DFT results

compound  symmetry  case  functional  remark  result
NiRh2Mo3  P-6m2  -  DFT-PBEsol  without LO-TO splitting  highest-frequency Γ mode without LO–TO splitting 248 cm⁻¹
Al3NiRu4  P4/mmm  -  MACE-MPA-0 (machine-learned potential)  -  bulk modulus B 203 GPa
MnAg2SeO6  R3  -  DFT-PBEsol  -  optical reflectance for 589 nm light 33.84 %; real part of the complex refractive index at 589 nm 3.253; k at 589 nm 1.257; real part of the complex refractive index at 193 nm 1.833; k at 193 nm 1.015
Ni2CuPb  Pmmn  -  PET-OMat-S (machine-learned potential)  without LO-TO splitting  highest-frequency Γ mode without LO–TO splitting 230 cm⁻¹
Zr4B2SbS  P-6m2  -  WC  doubtful: it includes the strain energy of another functional's geometry  enthalpy of formation -1.0 eV per atom
CuCa2F8  C2/m  (010) biaxial strain, ε = +1%  DFT-r2SCAN  -  largest Ca–ligand distance in the first coordination shell 2.489 Å; (010) out-of-plane strain -0.469 %
MoZr2Ge2  P4/mbm  (100) biaxial strain, ε = +1%  PBEsol+DMFT  -  highest long-lived on-site d-electron moment in the paramagnetic (PM) phase 0.087 μB; maximum instantaneous local moment of a d shell 1.746 μB; m*/m_band 1.066
Cu3TiZr2  P4/mmm  -  SevenNet-l3i5 (machine-learned potential)  without LO-TO splitting  highest-frequency Γ mode without LO–TO splitting 236 cm⁻¹
InRu4Zr5  P4/mmm  ε_[100] = -1.2%, uniaxial  mBEEF  doubtful  density of states within about 0.2 eV of the Fermi energy 0.366 states/eV per atom
CdMnSi  P4/nmm  -  SevenNet-0 (machine-learned potential)  not the ground state; doubtful: it relaxed to a cell whose proportions differ from the given one's by over 8%  softest optical mode frequency at q = 0 (negative if unstable) 34.42 cm⁻¹
GaAlPSb  P-4m2  -  DFT-r2SCAN  -  cell volume per atom 25 Å3/atom
RhNiKCl6  P-31c  -  N12-SX  -  calculated electronic band gap 3.8 eV